DFT results

Crystal & Space group & System & Functional & Result \\
\hline
Ru₂CoNiAl₄ & P4/mmm & P4/mmm-type order, 100% pairs of dissimilar atoms & vdW-DF2 & density of states within about 0.4 eV of the Fermi level 0.344 states/eV per atom \\
SrNi3O4 & Pm-3n & - & DFT-PBEsol & density of states within about 0.4 eV of the Fermi level 0.535 states/eV per atom \\
FeCo3Ni3 & P63/m & -3.6% biaxial strain in the (0001) plane & rVV10 & density of states within about 0.4 eV of the Fermi level 0.844 states/eV per atom; spin polarisation near the Fermi level -37.13 %; largest spin moment on one atom 2.535 μB \\
Hf₂TiPd₂Ni₂Sb₄ & Pm & at 16 GPa & BLYP & density of states within about 0.4 eV of the Fermi level 0.377 states/eV per atom \\
YTi₃N₄ & P6₃/mmc & - & DFT-PBEsol & density of states within about 0.4 eV of the Fermi level 0.365 states/eV per atom; shear modulus (Hill average) 175.1 GPa; Young's modulus (Hill average) 428.5 GPa; elastic constant C11 472.5 GPa; elastic constant C12 131.7 GPa; elastic constant C13 156.0 GPa \\
IrAlO4 & I41md & - & r²SCAN+rVV10 & density of states within about 0.4 eV of the Fermi level 0.304 states/eV per atom \\
C2H3HgClN & P21/m & - & r²SCAN+rVV10 & density of states within about 0.4 eV of the Fermi level 0.077 states/eV per atom \\
SrCaIr₃Rh & R3̄m & R3̄m-type order, 25% pairs of dissimilar atoms & DFT (r2SCAN) & density of states within about 0.4 eV of the Fermi level 0.898 states/eV per atom; energy relative to the R3m order -8.322 meV/atom \\
MnSnGe & I4mm & ferromagnetic alignment & rMS-RPBEl & density of states within about 0.4 eV of the Fermi level 0.481 states/eV per atom; spin polarisation near the Fermi level -15.94 %; largest spin moment on one atom 2.906 μB \\
CGe₈Si₃ & P3m1 & - & WC & density of states within about 0.4 eV of the Fermi level 0.115 states/eV per atom \\
La₂Ni₂O₅ & Pbam & - & OFR2 & density of states within about 0.4 eV of the Fermi level 0.368 states/eV per atom \\
Pt₄Ni₃PdAu₄In₄ & I4mm & - & DFT (r2SCAN) & density of states within about 0.4 eV of the Fermi level 0.383 states/eV per atom \\